Compound	Symmetry	Theory	Calculated band gap with spin-orbit coupling [eV]
Li4BaYb2As4	Immm	r2SCAN	0.00
monoclinic Sr2GaIrO6	C2/m	r2SCAN	0.00
orthorhombic CaIr2Ga5	Immm	r2SCAN	0.00
tetragonal La2CoZnSb	P4/mmm	r2SCAN+rVV10	0.00
triclinic CmHP4O12	P-1	r2SCAN	3.90
monoclinic HfTi2Ni3PdAs4	Pm	r2SCAN	0.00
monoclinic CuAmS2	P21/c	r2SCAN	0.00
hexagonal Ca3Au2In3	P-62m	r2SCAN	0.00
tetragonal HfTe	I41md	HSE06	0.00
triclinic Au9InBi2	P-1	HSE06	0.00
AuTaS2	P63/mmc	HSE06	0.00
monoclinic Ag6TeSe2	C2/c	HSE06	0.00